DFT results

Q: What does ωB97M(2)//PBE0-D3(BJ) give for the gas-phase reaction TeH(hmds) → Te + SiMe3(NHSiMe3) (hmds: bis(trimethylsilyl)amido) (remark: not checked against measurements; the products need a change of spin)?
A: The one-step enthalpy of the transition state relative to the reactants at 298 K is 139.5 kJ mol⁻¹.

Task: estimate the ωB97M(2)//PBE0-D3(BJ) result for the gas-phase reaction BMe2(OiPr) → BMe2(OH) + propene (remark: not checked against measurements).
Answer: one-step enthalpy of the transition state relative to the reactants at 298 K 259.1 kJ mol⁻¹

Task: estimate the PW6B95-D3(BJ)//ωB97X-D3(BJ) result for the gas-phase reaction Ti(N(CH3)2)4 + Si(OH)(NH2)3 → Ti(OSi(NH2)3)(N(CH3)2)3 + HN(CH3)2 (second reactant: a molecular model of a silanol on nitride; surface modeled: silicon nitride) (remark: not checked against measurements).
Answer: activation enthalpy at 298 K relative to the separated reactants on the singlet surface -22.4 kJ mol⁻¹

Task: estimate the ωB97M-V//PBE0-D3(BJ) result for the gas-phase reaction GaMe3 + NH3 → GaMe2(NH2) + CH4 (remark: not checked against measurements; the barrier from the reactants' complex may be much higher).
Answer: one-step activation enthalpy at 298 K relative to the separated reactants 71.9 kJ mol⁻¹, single-step activation free energy from separated reactants at 298 K and 1 bar 117 kJ mol⁻¹, single-step activation free energy from separated reactants at 500 K and 1 bar 147 kJ mol⁻¹ and single-step activation free energy from separated reactants at 700 K and 1 bar 176 kJ mol⁻¹

Q: What does r2SCAN-D4//ωB97X-D3(BJ) give for WCl6 + N2H4 → W(NH2NH)Cl5 + HCl (gas-phase protonolysis) (remark: the same calculation in ωB97M-V missed its lab check on activation energies)?
A: The activation enthalpy at 298 K relative to the separated reactants on the singlet surface is 34.0 kJ mol⁻¹.

Q: What does PW6B95-D3(BJ)//ωB97X-D3(BJ) give for Ti(CH3)Cl3 + HCl → TiCl4 + CH4 (gas-phase protonolysis) (remark: the same calculation in ωB97M-V missed its lab check on activation energies)?
A: The activation enthalpy at 298 K relative to the separated reactants on the singlet surface is 50.0 kJ mol⁻¹.

Task: estimate the r2SCAN-D4//ωB97X-D3(BJ) result for the gas-phase abstraction Pt(CH3)2(cod) + CH3 → Pt(CH2)(CH3)(cod) + CH4 (cod: 1,5-cyclooctadiene) (remark: the same calculation in ωB97M-V missed its lab check on activation energies).
Answer: Δ‡H at 298 K (doublet PES, referenced to separated reactants) 26.7 kJ mol⁻¹

Q: What does r2SCAN+rVV10//PBE0-D3(BJ) give for the gas-phase reaction cyclo[CH2CH2CH2CH2CH2CH2CHCH] → cyclo[CH2CH2CH2CH2CHCHCHCH] + H2 (remark: the same calculation in ωB97M-V missed its lab check on main-group barriers)?
A: The Eyring activation enthalpy at 298 K (single step) is 238.3 kJ mol⁻¹.

Q: What does PBE0-D3(BJ) give for the gas-phase reaction In(OMe)3 + H2O → In(OH)(OMe)2 + MeOH (remark: not checked against measurements; the saddle lies below the separated products; the reactants first form a complex; the barrier from the reactants' complex may be much higher)?
A: The one-step activation enthalpy at 298 K relative to the separated reactants is -58.6 kJ mol⁻¹ and the activation entropy ΔS‡ at 298 K and 1 bar, elementary step, referenced to the isolated reactants is -151 J/(mol K).

Q: What does r2SCAN-D4//PBE0-D3(BJ) give for the gas-phase reaction TiCp2Me2 + H2O → TiCpMe2(OH) + CpH (remark: not checked against measurements; the barrier from the reactants' complex may be much higher)?
A: The one-step activation enthalpy at 298 K relative to the separated reactants is 74.7 kJ mol⁻¹.

Task: estimate the r2SCAN-D4//ωB97X-D3(BJ) result for the gas-phase reaction HfCpCl3 + Si(NH2)3 → HfCpCl2 + SiCl(NH2)3 (second reactant: a molecular model of a K centre, which is a threefold Si with an unpaired electron; surface modeled: silicon nitride) (remark: not checked against measurements; another of the model's groups binds in the highest saddle, which may lie too low; a far lower saddle may exist; strong spin-orbit coupling is left out).
Answer: Δ‡H at 298 K (doublet PES, referenced to separated reactants) 3.4 kJ mol⁻¹

Task: estimate the PBE0-D3(BJ) result for the gas-phase reaction HfCp2Me2 + HF → HfCp2MeF + CH4 (remark: not checked against measurements; the reactants first form a complex; the barrier from the reactants' complex may be much higher).
Answer: one-step activation enthalpy at 298 K relative to the separated reactants -1.4 kJ mol⁻¹ and activation entropy ΔS‡ at 298 K and 1 bar, elementary step, referenced to the isolated reactants -151 J/(mol K)

Q: What does ωB97M(2)//PBE0-D3(BJ) give for the gas-phase reaction SiHMe(OEt)2 + NH3 → SiMe(NH2)(OEt)2 + H2 (remark: not checked against measurements; the barrier from the reactants' complex may be much higher)?
A: The one-step activation enthalpy at 298 K relative to the separated reactants is 152.9 kJ mol⁻¹.

Q: What does ωB97M-V//ωB97X-D3(BJ) give for the bimolecular oxidative-addition reaction between RhCl(PF3)2(g) and CH3OH(g) producing RhH(CH3O)Cl(PF3)2(g) (remark: this method missed its lab check on activation energies)?
A: The activation enthalpy at 298 K relative to the separated reactants on the singlet surface is 72.4 kJ mol⁻¹.

Task: estimate the ωB97M(2)//PBE0-D3(BJ) result for the gas-phase reaction SbH2(NiPr2) → SbH3 + iPrN=CMe2 (remark: not checked against measurements).
Answer: one-step enthalpy of the transition state relative to the reactants at 298 K 262.0 kJ mol⁻¹

Q: What does PW6B95-D3(BJ)//ωB97X-D3(BJ) give for the gas-phase ligand-exchange reaction SiCl4 + SiH4 → SiHCl3 + SiH3Cl (remark: not checked against measurements)?
A: The activation enthalpy at 298 K relative to the separated reactants on the singlet surface is 176.6 kJ mol⁻¹.

Task: estimate the r2SCAN-D4//ωB97X-D3(BJ) result for the gas-phase abstraction Ir(EtCp)(cod) + OH → Ir(cyclo[CH2CH2CHCHCH2CHCHCH])(EtCp) + H2O (cod: 1,5-cyclooctadiene) (remark: the same calculation in ωB97M-V missed its lab check on activation energies).
Answer: Δ‡H at 298 K (doublet PES, referenced to separated reactants) -44.2 kJ mol⁻¹

Task: estimate the PBE0-D3(BJ) result for the gas-phase reaction BEt3 + H2S → BEt2(SH) + C2H6 (remark: not checked against measurements; the barrier from the reactants' complex may be much higher).
Answer: one-step activation enthalpy at 298 K relative to the separated reactants 61.5 kJ mol⁻¹ and activation entropy ΔS‡ at 298 K and 1 bar, elementary step, referenced to the isolated reactants -162 J/(mol K)

Q: What does ωB97M(2)//PBE0-D3(BJ) give for the gas-phase reaction Ge(NEt2)4 + HF → GeF(NEt2)3 + HNEt2 (remark: not checked against measurements; the reactants first form a complex; the barrier from the reactants' complex may be much higher)?
A: The one-step activation enthalpy at 298 K relative to the separated reactants is -1.7 kJ mol⁻¹.

Task: estimate the ωB97M-V//ωB97X-D3(BJ) result for the gas-phase reaction Hf(CH3)2Cp2 + cyclo[OSiH2OSiH2OSiH2] → Hf(OSiH2OSiH2OSiH2(cyclo[CHCHCHCHCH]))(CH3)2Cp (second reactant: a molecular model of a siloxane ring of three Si; surface modeled: silica) (remark: not checked against measurements; another of the model's groups binds in the highest saddle, which may lie too low).
Answer: activation enthalpy at 298 K relative to the separated reactants on the singlet surface 158.6 kJ mol⁻¹

Task: estimate the PW6B95-D3(BJ)//ωB97X-D3(BJ) result for the gas-phase oxygen transfer Ru(tmm)(CO)2 + N2O → RuO(tmm)(CO)2 + N2 (tmm: trimethylenemethane) (remark: the same calculation in ωB97M-V missed its lab check on activation energies).
Answer: ΔH‡ (298 K, triplet path, vs. separated reactants) 184.3 kJ mol⁻¹

Task: estimate the PBE0-D3(BJ) result for the gas-phase reaction Ca(OEt)2 → Ca(OH)(OEt) + C2H4 (remark: not checked against measurements).
Answer: one-step enthalpy of the transition state relative to the reactants at 298 K 257.7 kJ mol⁻¹ and single-step entropy of the transition state relative to the reactants at 298 K and 1 bar 4 J/(mol K)

Q: What does ωB97M(2)//PBE0-D3(BJ) give for the gas-phase reaction TiCp2Cl2 + H2 → TiCp2HCl + HCl (remark: not checked against measurements)?
A: The one-step activation enthalpy at 298 K relative to the separated reactants is 138.6 kJ mol⁻¹.

Task: estimate the ωB97M-V//PBE0-D3(BJ) result for the gas-phase reaction HfCp2Cl2 + H2O → HfCp2Cl(OH) + HCl (remark: not checked against measurements; the saddle lies below the separated products; the barrier from the reactants' complex may be much higher).
Answer: one-step activation enthalpy at 298 K relative to the separated reactants 24.0 kJ mol⁻¹, single-step activation free energy from separated reactants at 298 K and 1 bar 71 kJ mol⁻¹, single-step activation free energy from separated reactants at 500 K and 1 bar 104 kJ mol⁻¹ and single-step activation free energy from separated reactants at 700 K and 1 bar 136 kJ mol⁻¹

Task: estimate the ωB97M(2)//PBE0-D3(BJ) result for the gas-phase reaction SiH3Br → SiHBr + H2 (remark: the same calculation in ωB97M-V missed its lab check on main-group barriers).
Answer: Eyring activation enthalpy at 298 K (single step) 266.0 kJ mol⁻¹

Q: What does ωB97M(2)//PBE0-D3(BJ) give for the gas-phase reaction VO(NMe2)3 → V(O)H(NMe2)2 + MeN=CH2 (remark: not checked against measurements)?
A: The one-step enthalpy of the transition state relative to the reactants at 298 K is 209.1 kJ mol⁻¹.

Task: estimate the CCSD(T)//PBE0-D3(BJ) result for the gas-phase reaction Hf(NMe2)4 + H2S → Hf(NMe2)3(SH) + HNMe2 (remark: not checked against measurements; the reactants first form a complex; the barrier from the reactants' complex may be much higher).
Answer: one-step activation enthalpy at 298 K relative to the separated reactants -2.2 kJ mol⁻¹

Q: What does r2SCAN-D4//PBE0-D3(BJ) give for the gas-phase reaction Bi(OtBu)3 + H2O → Bi(OH)(OtBu)2 + tBuOH (remark: not checked against measurements; the barrier from the reactants' complex may be much higher)?
A: The one-step activation enthalpy at 298 K relative to the separated reactants is 6.2 kJ mol⁻¹.

Task: estimate the PW6B95-D3(BJ)//ωB97X-D3(BJ) result for the gas-phase ligand-exchange reaction PtCl2(CO)2 + BH3 → PtHCl(CO)2 + BH2Cl (remark: not checked against measurements).
Answer: activation enthalpy at 298 K relative to the separated reactants on the singlet surface -21.2 kJ mol⁻¹

Q: What does PBE0-D3(BJ)//ωB97X-D3(BJ) give for the gas-phase abstraction reaction of Al(CH3)2Cl with CH3 to give Al(CH2)(CH3)Cl and CH4 (remark: the same calculation in ωB97M-V missed its lab check on activation energies)?
A: The Δ‡H at 298 K (doublet PES, referenced to separated reactants) is 30.9 kJ mol⁻¹.

Task: estimate the ωB97M(2)//PBE0-D3(BJ) result for the gas-phase reaction SeBr2 + H2O → SeBr(OH) + HBr (remark: not checked against measurements; the barrier from the reactants' complex may be much higher).
Answer: one-step activation enthalpy at 298 K relative to the separated reactants 96.0 kJ mol⁻¹

Q: What does ωB97M(2)//PBE0-D3(BJ) give for the gas-phase reaction Y(OtBu)3 + H2O → Y(OH)(OtBu)2 + tBuOH (remark: not checked against measurements; the saddle lies below the separated products; the reactants first form a complex; the barrier from the reactants' complex may be much higher)?
A: The one-step activation enthalpy at 298 K relative to the separated reactants is -79.5 kJ mol⁻¹.